{"compound": "zinc blende InP", "system": "N_P defect, neutral charge state", "method": "r2SCAN", "off-center displacement of N [Å]": 0.00}